- clean Si(001)-(2×1) apart from the reaction site, reaction SiHCl* → SiCl* + H* (decomposition of an adsorbed fragment; the group's H moves to a surface Si atom that is bonded to its site) bridging neighbouring atoms of two dimers in one row (Si and Si), periodic surface cell, 2.36 nm²: r2SCAN+rVV10 (remark: this method missed its lab check on barriers; a spin crossing wasn't calculated; a state with two lone dangling bonds may have a lower, spin-polarized form; its electronic state is in doubt) reverse barrier 0.95 eV
- α-quartz SiO2(0001) at a coverage of 9.7 F nm⁻², etch step (*O)SiF3 + HF(g) + H2O(g) → *OH + H2O(g) + SiF4(g) (HF breaking the last Si-O back bond, with H2O as the proton's relay; once the site has reacted with 1 HF), supercell cross-section 1.44 nm²: HSE06-D3(BJ)//r2SCAN+rVV10 (remark: r2SCAN+rVV10 missed its lab check on barriers; a higher saddle may lie on the way; the saddle covers only a later part of the step; the saddle covers only part of the step) reverse activation barrier with respect to the adsorbed final state 1.48 eV